{"formula": "dimolybdenum nitride", "sg": "I41/amd, #141", "case": "migration of the Ru interstitial", "xc": "HSE06 on r2SCAN geometries", "remark": "not checked against measurements; the host's order may not be its lowest; the perfect host can distort, which makes this less sure; a lower, rearranged form of the interstitial may be missing; a lower, disordered structure isn't counted; a hybrid on so coarse a k-mesh is unreliable in a metal", "migration energy for three-dimensional diffusion [eV]": 1.24}
{"formula": "amorphous In2O3", "case": "O atom (bonded to 4 In; 3.01 Å from the defect) at an O vacancy holding one H (charge -1; as H on metal; the missing O was bonded to 3 In; nearest metals In at 1.4 Å, In at 1.9 Å, In at 2.3 Å, In at 3.1 Å and In at 3.8 Å)", "xc": "HSE06 on r2SCAN geometries", "remark": "such values missed their lab check; a learned potential made the glass; metals trap two of the electrons, and in HSE06 such forms are almost never as stable as charge +1", "¹⁷O quadrupolar coupling constant C_Q [MHz]": -1.16}
{"formula": "the gas-phase dissociation BiCl⁺ → Bi + Cl⁺", "xc": "ωB97M-V//ωB97X-D3(BJ)", "remark": "not checked against measurements", "reaction energy for dissociation at 0 K [eV]": 7.94}
{"formula": "the reaction AlF3* → AlF2* + F* on Al-terminated Al3Ti(110)", "xc": "RPBE//rev-vdW-DF2", "Ea from the adsorbed reactant [eV]": 0.63, "saddle-point energy with respect to the gaseous reactant [eV]": -0.95}
{"formula": "gaseous GeH(CF3)", "case": "name: hydrido(trifluoromethyl)germanium", "xc": "B2GP-PLYP-D3(BJ)//ωB97X-D3(BJ)", "remark": "not checked against measurements", "VIE [eV]": 10.02, "first adiabatic ionization energy [eV]": 9.43, "vertical first electron affinity [eV]": 1.58, "EA_adiab [eV]": 1.70, "E(neutral) − E(anion) at the anion's equilibrium geometry [eV]": 1.78}
{"formula": "orthorhombic tritantalum pentanitride", "case": "P replacing Ta, Wyckoff position 8f, coordinated by 6 N at 2.09 Å on average", "xc": "HSE06", "remark": "this charge state isn't settled", "distance between P and its nearest neighbor N in the +4 charge state [angstrom]": 1.61, "phosphorus displacement from the lattice site in the +4 charge state [angstrom]": 0.73, "distance between P and its nearest neighbor N in the +3 charge state [angstrom]": 1.61, "phosphorus displacement from the lattice site in the +3 charge state [angstrom]": 0.62, "distance between P and its nearest neighbor N in the 0 charge state [angstrom]": 1.65, "phosphorus displacement from the lattice site in the 0 charge state [angstrom]": 0.29}
{"formula": "CdS", "sg": "P63mc", "case": "interstitial He at the I2 stacking fault on (0001), charge 0", "xc": "r2SCAN", "remark": "not checked against measurements", "E_seg at the most favorable fault site, negative for attraction to the fault [eV]": 0.128, "segregation energy at the lowest-energy site near the fault (negative = bound) [eV]": -0.001}
{"formula": "reaction Ru(acac)2(CO)2(g) + 3/2 SiH3Cl(g) → RuSi(s) + 4/5 CH2CCCCH2(g) + 1/2 SiHCl3(g) + 2 CH3CHO(g) + 4 CO(g) + 17/5 H2(g)", "case": "acac: acetylacetonate", "xc": "CCSD(T) with measured sublimation enthalpies and rev-vdW-DF2's formation energy of the solid", "ΔrH(298 K) [eV]": 5.38}